Computed values

Within B3LYP-D4/C-PCM, the second intermediate in the aqueous cleavage of the Si-N bond of Si(NH2)3-N(SiH3)2 (a cluster model of silicon nitride) by water (helped by NH3) (3 further explicit waters, etchant at 1 mol/L, associative path; at this point: adduct) is found to have a distance between the central Si and the leaving N of 1.777 Å, a Si–O distance to the incoming group of 1.748 Å and an entering group–reaction centre–leaving group bond angle of 99 deg.
Within r2SCAN, an O atom (bonded to 2 In and 2 Ga; to 2 In and 1 Ga without the defect; 2.75 Å from the defect) at an O vacancy holding two H (charge 0; as two H on metals; the missing O was bonded to 1 In, 1 Ga and 1 Zn; nearest metals Ga at 1.7 Å, Zn at 1.8 Å, In at 2.7 Å, Zn at 2.8 Å and In at 3.5 Å) in low-density a-InGaZnO₄ model with ρ = 5.24 g·cm⁻³ (remark: not checked against measurements; a learned potential made the glass; with the core hole its sign may differ) is found to have an initial-state chemical shift of the O 1s binding energy from its mean in the defect-free film of 0.14 eV and an initial-state O 1s core-level binding energy shift relative to the same atom in the defect-free structure of 0.22 eV.
Within HSE06 on r2SCAN geometries, an O atom (bonded to 3 Ga; 2.57 Å from the defect) at an O vacancy (charge 0; the missing O was bonded to 3 Ga; nearest metals Ga at 1.2 Å, Ga at 1.9 Å, Ga at 2.5 Å, Ga at 3.3 Å and Ga at 3.4 Å) in a-Ga₂O₃ (remark: such values missed their lab check; a learned potential made the glass; includes a lasting rearrangement of the glass) is found to have a ¹⁷O C_Q of -6.13 MHz.
The removal of one surface atom as Mo(g) on Mo(100) slab, initially bare, with F surface coverage of 15.2 atoms per square nanometre (cell area 0.79 nm²) was studied in r2SCAN+rVV10 (remark: not checked against measurements; an upper bound; r2SCAN+rVV10's magnetism here may be an artefact), where its energy required for removal at the least strongly held site found, any ligands being taken from the surface equals 7.30 eV.
Within transition-state theory on rev-vdW-DF2//r2SCAN+rVV10, MoCl5 adsorbed on a full inhibitor layer of (dimethylamino)trimethylsilane (bound by SiMe3(NMe2) + H* → SiC3H9* + C2H7N; 3.9 per nm²) on amorphous Ta₂O₅ with 4.7 OH/nm² (10 Pa gas pressure, 1.27 nm² cell) (remark: not checked against measurements; one patch of a glass that a learned potential made; the slab has a lower form; with estimated vibrations) is found to have a log10 of the equilibrium site occupancy (fraction of sites) by the intact molecule at 400 °C, neglecting reactions of -9.9.
CHCHCC* on Al/Ir-terminated IrAl(110) was studied in rev-vdW-DF2, where its shortest adsorbate-to-substrate C–Ir bond distance equals 1.95 Å, its shortest adsorbate-to-substrate C–Al bond distance equals 2.18 Å, its max. C-C bond length (adsorbate) equals 1.44 Å and its d(C–H) in the adsorbate equals 1.10 Å.
Within optB86b-vdW on r2SCAN geometries, vacancy-mediated migration of Co in Ti₅Si₃ (pentatitanium trisilicide) (P6₃/mcm, no. 193) (replacing titanium, with a titanium-site vacancy as its partner) (remark: the same calculation in r2SCAN missed its lab check) is found to have an Ea for diffusion at constant cv of 2.46 eV.
Within r2SCAN+rVV10, the previously adsorbate-free (110) face of InP loaded with 6.1 HF per square nanometer (cell area 1.47 nm²) is found to have an avg. Bader partial charge prior to modification, surface P binding 1 added H of -0.83 e, a post-modification mean Bader charge of surface P bound to 1 added H of -0.13 e, a mean P–In back-bond length before modification, for back bonds that stay intact, surface P bonded to 1 of the added H of 2.528 Å and an average length of the unbroken P–In back bonds after surface modification, for surface P atoms with 1 added H attached of 2.577 Å.
Within LC-ωPBE-D3(BJ)/SMD//B3LYP-D4, the aqueous cleavage of the Mo-O bond of MoO2(OH)-OMoO2OH (a cluster model of MoO3) by HF2⁻ (3 further explicit waters, etchant at 1 mol/L, a path on which the metal first binds the new group) (remark: this method missed its lab check; the change with temperature is unreliable; rough, as its top isn't a saddle; the metal has fewer neighbors than in many solids, so may react far more easily than its film; the metal may hold too few waters; ωB97M-V's barriers on metals are below measured ones; forms with a further bridge, which can be much lower, were left out) is found to have a log10(k_Eyring/s⁻¹) per bond at 80 °C with 1 mol/L etchant of 7.6.
Within r2SCAN+rVV10, t-Hf₀.₅Zr₀.₅O₂ (space group P42/nmc) co-doped with 12.5% La and 6.25% Ge on cation sites plus 3.12% compensating V_O per O site (no applied stress, one SQS realization with cell contents Hf₁₃Zr₁₃La₄Ge₂O₆₂) (remark: the tetragonal cell is distorted, and is tetragonal only on average) is found to have an effective CN of Ge of 4.3, a mean bond length around Ge of 1.816 Å, an effective CN of O of 3.0 and a mean bond length around O of 2.112 Å.
Within HSE06+rVV10 on r2SCAN+rVV10 geometries, Ru/1H-MoSe₂ free-standing monolayer with a four-Se vacancy cluster made of two adjacent empty columns (one Ru atom) (remark: not checked against measurements; leaving the opening costs more) is found to have a through-sheet diffusion barrier from the deepest site of 0.95 eV.
A C atom (in C7H11HfO2; bonded to 3 C and Hf) of the adsorbed product of the step O-Hf(MeCp)2(OMe)* + H2O → O-Hf(MeCp)(OH)(OMe)* + MeCpH (earlier: Hf(MeCp)2Me(OMe) binds at O-H and loses Me as CH4) on α-cristobalite SiO2(101) with 4.9 single silanols per nm² (coverage 0.61 per nm²) was studied in HSE06 ΔSCF on r2SCAN+rVV10 geometries (remark: its lab check passed, but had no case like this; the product may have lower forms), where its C 1s XPS binding energy referred to the vacuum level of the surface before adsorption and calibrated to a single measured peak equals 290.79 eV.
Within r2SCAN, wurtzite-type AlN with zinc substituted on 16.7% and vanadium on 8.33% of the cation sites (σ = 0, Al₃₆Zn₈V₄N₄₈ SQS (one configuration), homogeneous P reversal, wurtzite → h-BN-like → inverted wurtzite) (remark: not checked against measurements; a structure wasn't relaxed in its final electronic state; a structure has almost no gap, so the k-mesh may be too coarse) is found to have an energy barrier to polarisation reversal, ΔEb of 233.7 meV per formula unit and a reaction energy of polarization switching, E_final − E_initial, without dopant rearrangement of 4.4 meV per formula unit.
Within HSE06, single hydrogen atom at an oxygen vacancy site in amorphous In-Ga-Zn oxide, cation ratio In:Ga:Zn = 2:1:1 (mean over sites, Fermi level at the conduction band minimum, against ½O₂ and ½H₂) (remark: a learned potential made the glass; not checked against measurements; some of its traps are shallow in r2SCAN, and may ionise in a larger cell) is found to have a formation energy of the defect in the -1 charge state of 4.80 eV.
Within r2SCAN, Ti at the coincidence interface of Ru(0001) with bcc Ta(110) (most stable site, one solute atom per 0.76 nm², matched at 6:5 surface cells, rotated by 19.5°, Ta strained by 0.2% and -1.8%) (remark: an idealized interface, with no sites tried inside the Ta) is found to have a distance from the Ti solute to the nearest Ru atom of 2.60 Å, a Q_Bader(Ti solute) of 1.45 e, a Hirshfeld magnetic moment of the Ti solute of 0.00 μB and a Voronoi volume of the Ti solute of 13.8 Å^3.
A surface Ru atom (bonded to 9 Ru, and to N of the adsorbate; 1.2 Å below the adsorbate-free surface's top heavy atom) beside adsorbed atomic N on (0001) face of ruthenium with 25% of its hcp hollows filled by oxygen in a 2×2 superstructure (at a coverage of 0.99/nm²) was studied in r2SCAN ΔSCF on r2SCAN+rVV10 geometries, where its Ru 3d5/2 core-level binding energy relative to EF (calibrated against one experimental peak) equals 279.92 eV, its binding energy offset of the ruthenium 3d5/2 photoemission peak from the substrate's own peak equals -0.08 eV, its initial-state part of BE(Ru 3d5/2) − BE(substrate Ru 3d5/2) equals -0.05 eV and its final-state relaxation term in BE(Ru 3d5/2) − BE(substrate Ru 3d5/2) equals -0.03 eV.
the reaction MoCl5* → MoCl4* + Cl* on Si-terminated tetragonal MoSi2(112) precovered with 16.9 Si per nm² (1.24 nm² cell) was studied in optB88-vdW//rev-vdW-DF2 (remark: the same calculation in rev-vdW-DF2 missed its lab check on clean surfaces' barriers; the layer has a lower arrangement that the search missed; the surface itself rearranges; counts from the reactant's rearranged layer; the top may be too high, as its layer is in a higher form than the reactant's), where its energy of the activated complex relative to the reactant in the gas phase equals -2.68 eV and its TS energy shift, covered minus clean surface, gas-referenced equals 0.76 eV.
Within optB88-vdW//rev-vdW-DF2, dissociation of adsorbed CH₂CH into adsorbed CH₂C and an adsorbed H atom on Al-terminated γ-TiAl(110) (remark: not checked against measurements) is found to have a ΔEr (each adsorbed species calculated separately) of -0.46 eV.
a (111)-oriented SrTiO₃/SrHfO₃ perovskite superlattice (layers 3 and 1 cation planes thick, unstressed P1̄ cell, pseudo-cubic axes ordered a ≤ b ≤ c, one domain at 0 K, strain held fixed) was studied in r2SCAN+rVV10 with PBEsol's Born charges and ε∞ (remark: this method missed its lab check; omits the quantum motion that keeps real SrTiO3 non-polar), where its avg. static dielectric constant κ equals 186, its zero-frequency relative permittivity along the layer normal equals 114, its a-axis static dielectric constant equals 176, its zero-frequency dielectric constant for E ∥ b equals 215 and its static εr along c equals 169.
Within r2SCAN, Os₃MgB₄ (Cmcm, no. 63) (r2SCAN-optimized geometry with lattice parameters a < c < b) is found to have an average Fermi velocity of 4.42 ×10⁵ m/s.
Within r2SCAN-D4/SMD//B3LYP-D4, the aqueous cleavage of the Ge-Ge bond of GeHF2-GeH3 (a cluster model of germanium) by HF2⁻ (3 further explicit waters, etchant at 1 mol/L, associative path) (remark: this method missed its lab check) is found to have a relative Gibbs energy of the pre-reactive complex (25 °C, separated reactants as zero) of 19.7 kJ mol⁻¹, a G_rel of the 1st intermediate (adduct, T = 25 °C, referenced to separated reactants) of 5.2 kJ mol⁻¹, a Gibbs free energy of the second intermediate (adduct) relative to the separated reactants at 25 °C of 46.2 kJ mol⁻¹, a Gibbs energy of the third transition state relative to the separated reactants (Ge-Ge breaks, 25 °C) of 115.0 kJ/mol, a free energy of the third intermediate, with the bond cleaved and a new group attached to the centre, with respect to the isolated reactants at 25 °C of 92.9 kJ mol⁻¹ and a ΔG(isolated reactants → TS4 with 2 H transfers) at 25 °C of 97.0 kJ mol⁻¹.
Within r2SCAN on HSE06 geometries, the Cd_Si defect in diamond cubic elemental silicon (Fd3̄m, no. 227) (charge 0, spin 1, about C3v symmetry, nucleus: Si with 4 Si at 2.33 to 2.36 Å, 4.71 Å from the atom with the most spin, mean of 3 alike) (remark: the ground state is unsure; the isotropic part lacks core polarization) is found to have an A_iso(²⁹Si) of -3.25 MHz and an anisotropic ²⁹Si hyperfine constant b (A∥ = a + 2b) of -1.11 MHz.
Within r2SCAN+rVV10, the reaction H* + H* → H2(g) (recombinative desorption) at two top atoms that surface each other across a trough (Ga-H and N-H) on GaN (101̄0) surface, otherwise clean (surface supercell of 1.32 nm²) is found to have a change in activation barrier due to zero-point energy of -0.12 eV and a ΔZPE of reaction (to separated products) of -0.23 eV.
Tetrakis(dimethylamido)hafnium adsorbed on a full inhibitor layer of butylphosphonic acid (bound by BuPO3H2 + OH* → PC4H10O3* + H2O; 5.4 per nm²), less one molecule per cell, on amorphous Al₂O₃ with 7.2 OH/nm² (10 Pa gas pressure, 1.11 nm² cell) was studied in transition-state theory on HSE06-D3(BJ)//r2SCAN+rVV10 (remark: not checked against measurements; one patch of a glass that a learned potential made; the reference layer relaxed to a lower form; the slab has a lower form; with estimated vibrations), where its log10 of the equilibrium site occupancy (fraction of sites) by the intact molecule at 250 °C, neglecting reactions equals -7.6.